Simulation summary

According to G0W0@ωB97X-D3(BJ)//ωB97X-D3(BJ), gaseous HfH(NMe2)2 (name: bis(dimethylamido)hydridohafnium) (remark: not checked against measurements) has a binding energy of occupied level 7 (counted from the highest, with levels of like energy grouped) of 13.2 eV, a binding energy of occupied level 8 (counted from the highest, with levels of like energy grouped) of 14.0 eV, a binding energy of occupied level 9 (counted from the highest, with levels of like energy grouped) of 15.2 eV, a binding energy of occupied level 10 (counted from the highest, with levels of like energy grouped) of 15.5 eV, a binding energy of occupied level 11 (counted from the highest, with levels of like energy grouped) of 15.6 eV and a binding energy of occupied level 12 (counted from the highest, with levels of like energy grouped) of 16.1 eV. According to G0W0@ωB97X-D3(BJ)//ωB97X-D3(BJ), gaseous MeNO2 (name: nitromethane) has a binding energy of occupied level 7 (counted from the highest, with levels of like energy grouped) of 18.6 eV. According to G0W0@ωB97X-D3(BJ)//ωB97X-D3(BJ), gaseous NiCl2(SMe2) (name: dichloro(dimethyl sulfide)nickel) (remark: not checked against measurements) has a binding energy of occupied level 7 (counted from the highest, with levels of like energy grouped) of 11.2 eV, a binding energy of occupied level 8 (counted from the highest, with levels of like energy grouped) of 11.3 eV, a binding energy of occupied level 9 (counted from the highest, with levels of like energy grouped) of 11.4 eV, a binding energy of occupied level 10 (counted from the highest, with levels of like energy grouped) of 11.5 eV, a binding energy of occupied level 11 (counted from the highest, with levels of like energy grouped) of 11.7 eV and a binding energy of occupied level 12 (counted from the highest, with levels of like energy grouped) of 11.8 eV. At the G0W0@ωB97X-D3(BJ)//ωB97X-D3(BJ) level, gaseous Se(NH2)(OiPr) (name: amido(isopropoxo)selenium) shows a binding energy of occupied level 7 (counted from the highest, with levels of like energy grouped) of 13.5 eV, a binding energy of occupied level 8 (counted from the highest, with levels of like energy grouped) of 13.9 eV, a binding energy of occupied level 9 (counted from the highest, with levels of like energy grouped) of 14.1 eV, a binding energy of occupied level 10 (counted from the highest, with levels of like energy grouped) of 15.2 eV, a binding energy of occupied level 11 (counted from the highest, with levels of like energy grouped) of 15.6 eV and a binding energy of occupied level 12 (counted from the highest, with levels of like energy grouped) of 16.6 eV. According to G0W0@ωB97X-D3(BJ)//ωB97X-D3(BJ), gaseous Y(EtCp) (name: (ethylcyclopentadienyl)yttrium) (remark: not checked against measurements; a ground state's spin is unsure) has a binding energy of occupied level 7 (counted from the highest, with levels of like energy grouped) of 13.4 eV, a binding energy of occupied level 8 (counted from the highest, with levels of like energy grouped) of 13.7 eV, a binding energy of occupied level 9 (counted from the highest, with levels of like energy grouped) of 13.8 eV, a binding energy of occupied level 10 (counted from the highest, with levels of like energy grouped) of 14.7 eV, a binding energy of occupied level 11 (counted from the highest, with levels of like energy grouped) of 15.5 eV and a binding energy of occupied level 12 (counted from the highest, with levels of like energy grouped) of 16.9 eV. At the G0W0@ωB97X-D3(BJ)//ωB97X-D3(BJ) level, gaseous Ta(NtBu)H2 (name: (tert-butylimido)dihydridotantalum) (remark: not checked against measurements) shows a binding energy of occupied level 7 (counted from the highest, with levels of like energy grouped) of 12.5 eV, a binding energy of occupied level 8 (counted from the highest, with levels of like energy grouped) of 13.1 eV, a binding energy of occupied level 9 (counted from the highest, with levels of like energy grouped) of 13.9 eV, a binding energy of occupied level 10 (counted from the highest, with levels of like energy grouped) of 15.2 eV, a binding energy of occupied level 11 (counted from the highest, with levels of like energy grouped) of 15.4 eV and a binding energy of occupied level 12 (counted from the highest, with levels of like energy grouped) of 17.7 eV. At the G0W0@ωB97X-D3(BJ)//ωB97X-D3(BJ) level, gaseous NbO2(OH) (name: hydroxodioxoniobium) (remark: not checked against measurements) shows a binding energy of occupied level 7 (counted from the highest, with levels of like energy grouped) of 13.7 eV, a binding energy of occupied level 8 (counted from the highest, with levels of like energy grouped) of 17.4 eV, a binding energy of occupied level 9 (counted from the highest, with levels of like energy grouped) of 27.0 eV and a binding energy of occupied level 10 (counted from the highest, with levels of like energy grouped) of 30.8 eV. According to G0W0@ωB97X-D3(BJ)//ωB97X-D3(BJ), gaseous SO2Br2 (name: dibromodioxosulfur) has a binding energy of occupied level 7 (counted from the highest, with levels of like energy grouped) of 16.8 eV, a binding energy of occupied level 8 (counted from the highest, with levels of like energy grouped) of 17.5 eV and a binding energy of occupied level 9 (counted from the highest, with levels of like energy grouped) of 17.9 eV. According to G0W0@ωB97X-D3(BJ)//ωB97X-D3(BJ), gaseous MoOS (name: oxosulfidomolybdenum) (remark: not checked against measurements) has a binding energy of occupied level 7 (counted from the highest, with levels of like energy grouped) of 11.1 eV, a binding energy of occupied level 8 (counted from the highest, with levels of like energy grouped) of 13.0 eV, a binding energy of occupied level 9 (counted from the highest, with levels of like energy grouped) of 13.3 eV, a binding energy of occupied level 10 (counted from the highest, with levels of like energy grouped) of 13.6 eV, a binding energy of occupied level 11 (counted from the highest, with levels of like energy grouped) of 20.1 eV and a binding energy of occupied level 12 (counted from the highest, with levels of like energy grouped) of 27.9 eV. According to G0W0@ωB97X-D3(BJ)//ωB97X-D3(BJ), gaseous CrBr2 (name: chromium dibromide) (remark: not checked against measurements) has a binding energy of occupied level 7 (counted from the highest, with levels of like energy grouped) of 11.6 eV, a binding energy of occupied level 8 (counted from the highest, with levels of like energy grouped) of 11.7 eV, a binding energy of occupied level 9 (counted from the highest, with levels of like energy grouped) of 11.7 eV, a binding energy of occupied level 10 (counted from the highest, with levels of like energy grouped) of 11.8 eV, a binding energy of occupied level 11 (counted from the highest, with levels of like energy grouped) of 12.3 eV and a binding energy of occupied level 12 (counted from the highest, with levels of like energy grouped) of 12.5 eV. At the G0W0@ωB97X-D3(BJ)//ωB97X-D3(BJ) level, gaseous RuS2 (name: ruthenium disulfide) (remark: not checked against measurements; a ground state's spin is unsure) shows a binding energy of occupied level 7 (counted from the highest, with levels of like energy grouped) of 10.5 eV, a binding energy of occupied level 8 (counted from the highest, with levels of like energy grouped) of 11.2 eV, a binding energy of occupied level 9 (counted from the highest, with levels of like energy grouped) of 11.6 eV, a binding energy of occupied level 10 (counted from the highest, with levels of like energy grouped) of 11.6 eV, a binding energy of occupied level 11 (counted from the highest, with levels of like energy grouped) of 11.8 eV and a binding energy of occupied level 12 (counted from the highest, with levels of like energy grouped) of 12.1 eV. According to G0W0@ωB97X-D3(BJ)//ωB97X-D3(BJ), gaseous LaCl2(NMe2) (name: dichloro(dimethylamido)lanthanum) (remark: not checked against measurements) has a binding energy of occupied level 7 (counted from the highest, with levels of like energy grouped) of 11.8 eV, a binding energy of occupied level 8 (counted from the highest, with levels of like energy grouped) of 13.4 eV, a binding energy of occupied level 9 (counted from the highest, with levels of like energy grouped) of 14.2 eV, a binding energy of occupied level 10 (counted from the highest, with levels of like energy grouped) of 15.3 eV, a binding energy of occupied level 11 (counted from the highest, with levels of like energy grouped) of 15.8 eV and a binding energy of occupied level 12 (counted from the highest, with levels of like energy grouped) of 19.9 eV. According to G0W0@ωB97X-D3(BJ)//ωB97X-D3(BJ), gaseous SiHClBrI (name: bromochloroiodosilane) has a binding energy of occupied level 7 (counted from the highest, with levels of like energy grouped) of 17.8 eV. According to G0W0@ωB97X-D3(BJ)//ωB97X-D3(BJ), gaseous MnMe(CO)2 (name: dicarbonyl(methyl)manganese) (remark: not checked against measurements) has a binding energy of occupied level 7 (counted from the highest, with levels of like energy grouped) of 12.8 eV, a binding energy of occupied level 8 (counted from the highest, with levels of like energy grouped) of 12.9 eV, a binding energy of occupied level 9 (counted from the highest, with levels of like energy grouped) of 12.9 eV, a binding energy of occupied level 10 (counted from the highest, with levels of like energy grouped) of 14.8 eV, a binding energy of occupied level 11 (counted from the highest, with levels of like energy grouped) of 15.2 eV and a binding energy of occupied level 12 (counted from the highest, with levels of like energy grouped) of 15.9 eV. At the G0W0@ωB97X-D3(BJ)//ωB97X-D3(BJ) level, gaseous Zn(acac) (name: (acetylacetonato)zinc) (remark: not checked against measurements) shows a binding energy of occupied level 7 (counted from the highest, with levels of like energy grouped) of 13.7 eV, a binding energy of occupied level 8 (counted from the highest, with levels of like energy grouped) of 14.1 eV, a binding energy of occupied level 9 (counted from the highest, with levels of like energy grouped) of 14.5 eV, a binding energy of occupied level 10 (counted from the highest, with levels of like energy grouped) of 14.7 eV, a binding energy of occupied level 11 (counted from the highest, with levels of like energy grouped) of 15.1 eV and a binding energy of occupied level 12 (counted from the highest, with levels of like energy grouped) of 15.4 eV.